Calculated properties

## (100) tetragonal rutile vanadium dioxide surface, thickness t = 9.1 Å
PBE results
electronic DOS in a window of about ±0.2 eV centered on the Fermi energy: 0.388 states/eV per atom
spin polarization P close to the Fermi level: 99.07 %
largest atomic spin magnetic moment: 1.335 Bohr magnetons